Simulation summary

With r²SCAN, we obtain for TaNi4Al3 (R-3m, no. 166) a ρλ figure of merit along the worst transport axis of 14.5 ×10⁻¹⁶ Ω m². Calculations on VMn6Al5 (Immm, no. 71) with r²SCAN yield a volume magnetization μ_0M of 1.22 T and a P(E_F) of -36 %.